vdW-DF-cx gives AuAlPCl (R3m) a formation energy of -0.32 eV/atom.
r²SCAN+SOC predicts that InGa₂AsSb₂ (#156) (remark: doubtful: it includes the strain energy of another functional's geometry) has a formation energy of -0.23 eV/atom.
r²SCAN predicts that W₂TaHfSi₄ (#47) (remark: doubtful: it includes the strain energy of another functional's geometry) has a formation energy of -0.03 eV/atom.
r²SCAN gives wurtzite SiGe (P63mc) (remark: doubtful: it includes the strain energy of another functional's geometry) a formation energy of 0.04 eV/atom.
PBE gives CdZnSeTe (R3m) a formation energy of -0.56 eV/atom.
LDA gives Na₂FBr (#123) a formation energy of -2.24 eV/atom.
PET-OMat-S (machine-learned potential) gives B2 PdMn (#221) a formation energy of -0.21 eV/atom.
PBEsol predicts that ZrTiS4 (P-4m2) (remark: doubtful: it includes the strain energy of another functional's geometry) has a formation energy of -1.26 eV/atom.
LDA gives GeSi3C (R3m) (remark: doubtful: it includes the strain energy of another functional's geometry) a formation energy of 0.39 eV/atom.
PBE predicts that Hf₃Ge₃N₈ (#166) has a formation energy of -0.60 eV/atom.
r²SCAN+SOC predicts that PbCaLi (#187) has a formation energy of -0.63 eV/atom.
WC predicts that AlGa₂N₂Sb (#156) (remark: doubtful: it includes the strain energy of another functional's geometry) has a formation energy of -0.60 eV/atom.
optB88-vdW gives ReMoS₂Se₂ (#187) a formation energy of -0.58 eV/atom.
r²SCAN predicts that SnPbCu₂Te₄ (#82) (remark: doubtful: it includes the strain energy of another functional's geometry) has a formation energy of -0.14 eV/atom.
PBE+U gives V₃CoNa₂O₁₀ (#6) a formation energy of -2.14 eV/atom.
LDA predicts that Hf2ZrMoN4 (P-6m2) (P-6m2 order with 14% unlike pairs) (remark: doubtful: it includes the strain energy of another functional's geometry) has a formation energy of -1.51 eV/atom.